{"formula": "FeMn₃B₂", "sg": "Fmm2", "case": "(001) in-plane biaxial strain of +1%", "xc": "DFT (r2SCAN)", "a-axis lattice constant [Å]": 4.068, "b lattice parameter [Å]": 7.071, "c lattice constant [Å]": 7.137, "D_calc [g/cc]": 7.839, "⟨d_NN⟩ [Å]": 2.109, "shortest bond length from Mn to its first coordination sphere [Å]": 2.146}
{"formula": "Pd4S", "sg": "P-421c", "case": "+2% uniaxial strain along [110]", "xc": "DFT (r2SCAN)", "a-axis lattice constant [Å]": 5.185, "c lattice constant [Å]": 5.570, "D_calc [g/cc]": 10.15, "⟨d_NN⟩ [Å]": 2.356, "shortest bond length from Pd to its first coordination sphere [Å]": 2.340, "maximum first-shell Pd–neighbour separation r_max [Å]": 2.490, "measured": "unstrained Pd4S (P-421c): density 10.27 g/cm³ (single crystal, 298 K); unstrained Pd4S (tetragonal, Pd4Se type, P-421c): a = 5.115, c = 5.59 Å"}